Computed values

HSE06 predicts that an Y atom occupying a Si lattice site in α-Si3N4 (P31c) (on the 6c site with 4 N neighbours at a mean 1.74 Å, with the pure elements as reservoirs) (remark: a hybrid suits this metal reservoir poorly; not checked against measurements) has a formation energy in the -3 charge state with the Fermi level at the valence band maximum of 15.92 eV.
r2SCAN+rVV10 with HSE06 band edges predicts that a B interstitial defect in ordered AlSb0.5As0.5 (P-4m2) (an ordered alloy, in the growth that favours it most, with chemical potentials relative to the elements of -0.06 eV for B) (remark: a lower state may be missing; not checked against measurements) has a formation energy in the +2 charge state with the Fermi level at the valence band maximum of 3.17 eV, a formation energy in the +1 charge state with the Fermi level at the valence band maximum of 3.11 eV, a formation energy in the 0 charge state with the Fermi level at the valence band maximum of 3.55 eV, a formation energy in the -1 charge state with the Fermi level at the valence band maximum of 4.73 eV and an energy of defect formation with the Fermi level at the gap centre of 3.55 eV.
r2SCAN with HSE06 band edges gives a Cd atom occupying an Al lattice site in ordered Ga0.25Al0.75P (P-43m) (an ordered alloy, in the growth that favours it most, with chemical potentials relative to the elements of -0.07 eV for Cd and -1.23 eV for Al) (remark: not checked against measurements) a formation energy in the -1 charge state with the Fermi level at the valence band maximum of 1.73 eV and an energy of defect formation with the Fermi level at the gap centre of 0.58 eV.
r2SCAN with HSE06 band edges gives Pt on Zn's site in MgZn7Se8 (F-43m) (an ordered alloy, on the 4b site with 4 Se neighbours at a mean 2.47 Å, in the growth that favours it most, with chemical potentials relative to the elements of -0.21 eV for Pt and -1.12 eV for Zn) (remark: not checked against measurements) a formation energy in the +1 charge state with the Fermi level at the valence band maximum of 1.25 eV, a formation energy in the 0 charge state with the Fermi level at the valence band maximum of 2.04 eV, a formation energy in the -1 charge state with the Fermi level at the valence band maximum of 3.77 eV, a formation energy in the -2 charge state with the Fermi level at the valence band maximum of 6.01 eV and an energy of defect formation with the Fermi level at the gap centre of 2.04 eV.
r2SCAN with HSE06 band edges predicts that Ba on Mg's site in MgZnO2 (Pmc21) (an ordered alloy, in the growth that favours it most, with chemical potentials relative to the elements of -4.66 eV for Ba and -4.85 eV for Mg) (remark: the host itself is unstable; the chemical potentials are unsure; not converged with the cell's size; not checked against measurements) has a formation energy in the 0 charge state with the Fermi level at the valence band maximum of 1.43 eV and an energy of defect formation with the Fermi level at the gap centre of 1.43 eV.
r2SCAN+rVV10 with HSE06 band edges gives a Li interstitial defect in ordered GeSe0.75S0.25 (P-1) (an ordered alloy, in the growth that favours it most, with chemical potentials relative to the elements of -2.18 eV for Li) (remark: a lower state may be missing; not checked against measurements) a formation energy in the +1 charge state with the Fermi level at the valence band maximum of 0.66 eV and an energy of defect formation with the Fermi level at the gap centre of 1.39 eV.
r2SCAN+rVV10 with HSE06 band edges + a hydrogenic model with r2SCAN's band mass gives substitutional Bi in trigonal Te (P3_121) (in the growth that favours it most, with chemical potentials relative to the elements of -0.67 eV for Bi and 0 eV for Te) (remark: an unsure finite-size correction; not checked against measurements) a formation energy in the 0 charge state with the Fermi level at the valence band maximum of 0.96 eV.
r2SCAN with HSE06 band edges gives a Br atom occupying an O lattice site in MgAl2O4 spinel (in the growth that favours it most, with chemical potentials relative to the elements of -2.21 eV for Br and -5.51 eV for O) (remark: not converged with the cell's size; not checked against measurements) a formation energy in the +2 charge state with the Fermi level at the valence band maximum of -1.58 eV, a formation energy in the +1 charge state with the Fermi level at the valence band maximum of -1.04 eV, a formation energy in the -1 charge state with the Fermi level at the valence band maximum of 13.91 eV and an energy of defect formation with the Fermi level at the gap centre of 2.55 eV.
r2SCAN with HSE06 band edges predicts that a Ta atom occupying a Zn lattice site in ordered ZnSe0.25S0.75 (P-43m) (an ordered alloy, in the growth that favours it most, with chemical potentials relative to the elements of -0.25 eV for Ta and -0.12 eV for Zn) (remark: not checked against measurements) has a formation energy in the +2 charge state with the Fermi level at the valence band maximum of -0.45 eV, a formation energy in the +1 charge state with the Fermi level at the valence band maximum of 0.71 eV, a formation energy in the 0 charge state with the Fermi level at the valence band maximum of 3.47 eV, a formation energy in the -1 charge state with the Fermi level at the valence band maximum of 6.28 eV, a formation energy in the -2 charge state with the Fermi level at the valence band maximum of 9.70 eV and an energy of defect formation with the Fermi level at the gap centre of 2.23 eV.
HSE06 predicts that a Br atom occupying a N lattice site in ordered Ga0.125Al0.875N (Cm) (an ordered alloy, on the 4b site with 3 Al + 1 Ga neighbours at a mean 1.90 Å, with the pure elements as reservoirs) (remark: not checked against measurements) has a formation energy in the +1 charge state with the Fermi level at the valence band maximum of 3.86 eV.
r2SCAN+rVV10 with HSE06 band edges + a hydrogenic model with r2SCAN's band mass predicts that interstitial Au in zinc-blende CdTe (F-43m) (in the growth that favours it most, with chemical potentials relative to the elements of 0 eV for Au) (remark: a lower state may be missing; not checked against measurements) has a formation energy in the 0 charge state with the Fermi level at the valence band maximum of 1.85 eV.
r2SCAN+rVV10 with HSE06 band edges predicts that an O interstitial defect in ordered Mg0.5Zn0.5Se (P-4m2) (an ordered alloy, in the growth that favours it most, with chemical potentials relative to the elements of -3.18 eV for O) (remark: a lower state may be missing; not checked against measurements) has a formation energy in the +2 charge state with the Fermi level at the valence band maximum of 2.85 eV, a formation energy in the +1 charge state with the Fermi level at the valence band maximum of 2.11 eV, a formation energy in the 0 charge state with the Fermi level at the valence band maximum of 2.37 eV, a formation energy in the -2 charge state with the Fermi level at the valence band maximum of 6.05 eV and an energy of defect formation with the Fermi level at the gap centre of 2.37 eV.